When the (101) rutile vanadium dioxide surface (thickness t = 4.8 Å) is calculated with PBEsol+SOC, the density of states within about 0.2 eV of the Fermi level is 0.240 states/eV per atom, the largest spin moment on one atom is 1.036 μB and the largest orbital moment on one atom, in size is 0.015 μB. We ran r2SCAN meta-GGA on the (010) monoclinic SnNb2Hf surface in P2_1/m, no. 11 (thickness t = 5.4 Å) and found that its density of states within about 0.2 eV of the Fermi level is 1.092 states/eV per atom. When the (10-10) rhombohedral ordered W1.5Mo1.5Al surface in R32, no. 155 (thickness t = 8.1 Å) is calculated with HISS, the density of states within about 0.2 eV of the Fermi level is 0.448 states/eV per atom. When trigonal Cu2Ir in P-3m1, no. 164 is calculated with WC, the density of states within about 0.2 eV of the Fermi level is 0.678 states/eV per atom and the mean Fermi velocity is 4.198 10⁵ m/s. When the (10-10) hexagonal InCuLu surface in P-62m, no. 189 (thickness t = 12.6 Å) is calculated with BEEF-vdW (remark: doubtful), the density of states within about 0.2 eV of the Fermi level is 0.603 states/eV per atom. We ran HSE12s on the (001) surface of Rh2Ni3 in Immm (12.8 Å film) (remark: doubtful: the cells may be in different spin or electronic states, so their differences needn't come from the stated change) and found that its density of states within about 0.2 eV of the Fermi level is 0.312 states/eV per atom, its spin polarisation near the Fermi level is -31.61 % and its largest spin moment on one atom is 1.445 μB. When tetragonal Co2ScBSi in I4mm, no. 107 is calculated with r2SCAN meta-GGA, the density of states within about 0.2 eV of the Fermi level is 0.364 states/eV per atom. We ran HSE06 hybrid DFT on the (100) tetragonal Cu4Ag3 surface in I4/mmm, no. 139 (thickness t = 7.1 Å) and found that its density of states within about 0.2 eV of the Fermi level is 0.240 states/eV per atom. When the (10-10) surface of AuPd2InSn2 in P-3m1 (7.9 Å film) is calculated with r2SCAN meta-GGA (remark: doubtful), the density of states within about 0.2 eV of the Fermi level is 0.343 states/eV per atom. We ran r2SCAN+rVV10 on rhombohedral GaAg2Ca4 in R-3m, no. 166 and found that its density of states within about 0.2 eV of the Fermi level is 0.524 states/eV per atom. When a (001) film of V4Pd5 (about 7 Å thick, with Pt for the outermost Pd) is calculated with GGA-PBEsol, the density of states within about 0.2 eV of the Fermi level is 1.093 states/eV per atom, the spin polarisation near the Fermi level is 0.96 % and the largest spin moment on one atom is 0.360 μB. When cubic AlCuIrTi in F-43m, no. 216 is calculated with vdW-DF-cx, the density of states within about 0.2 eV of the Fermi level is 0.816 states/eV per atom and the mean Fermi velocity is 2.796 10⁵ m/s. We ran r2SCAN meta-GGA on a thin (110)-oriented layer of Co2Ir3W (thickness t ≈ 8 Å (ordered-cell indices), Cu substitution at the outermost Co sites) and found that its density of states within about 0.2 eV of the Fermi level is 0.942 states/eV per atom, its spin polarisation near the Fermi level is -21.40 % and its largest spin moment on one atom is 1.768 μB. We ran GGA-PBEsol on NiCuAl3 in R3m and found that its density of states within about 0.2 eV of the Fermi level is 0.388 states/eV per atom, its shear modulus (Hill average) is 58.03 GPa, its Young's modulus (Hill average) is 150.2 GPa, its elastic constant C11 is 179.1 GPa, its elastic constant C12 is 96.94 GPa and its elastic constant C13 is 66.97 GPa. When orthorhombic AlCoMnB2 in Amm2, no. 38 is calculated with N12, the density of states within about 0.2 eV of the Fermi level is 0.571 states/eV per atom. We ran r2SCAN+SOC on the (100) tetragonal Bi2RhCa surface in P4/nmm, no. 129 (thickness t = 6.8 Å) and found that its density of states within about 0.2 eV of the Fermi level is 0.502 states/eV per atom. When the (100) tetragonal AuPd2Y2 surface in P4/mbm, no. 127 (thickness t = 3.7 Å) is calculated with GGA-PBEsol (remark: doubtful), the density of states within about 0.2 eV of the Fermi level is 1.061 states/eV per atom. We ran GGA-PBEsol on the (001) monoclinic Cu2PdPt8 surface in C2/m, no. 12 (thickness t = 11.8 Å) and found that its density of states within about 0.2 eV of the Fermi level is 1.314 states/eV per atom. We ran HSE06 hybrid DFT on the (100) surface of NbPd7 in I4/mmm (5.9 Å film) and found that its density of states within about 0.2 eV of the Fermi level is 0.474 states/eV per atom. When the (001) monoclinic CoLaC surface in P2_1/c, no. 14 (thickness t = 11.1 Å) is calculated with GGA-PBEsol, the density of states within about 0.2 eV of the Fermi level is 0.734 states/eV per atom. When the (100) monoclinic CuAuSr2 surface in P2_1/m, no. 11 (thickness t = 11.5 Å) is calculated with r2SCAN+SOC, the density of states within about 0.2 eV of the Fermi level is 0.469 states/eV per atom. When Heusler InAg2Y is calculated with HSE06 hybrid DFT, the density of states within about 0.2 eV of the Fermi level is 0.280 states/eV per atom and the mean Fermi velocity is 8.443 10⁵ m/s. We ran GGA-PBEsol on a thin (100)-oriented layer of Al3V2 (thickness ≈ 9 Å, indexed as {310} in the underlying cubic cell, Ga substituted for the outermost Al) and found that its density of states within about 0.2 eV of the Fermi level is 0.771 states/eV per atom. When the (10-10) hexagonal OsZrAs surface in P-62m, no. 189 (thickness t = 11.3 Å) is calculated with r2SCAN meta-GGA, the density of states within about 0.2 eV of the Fermi level is 0.499 states/eV per atom.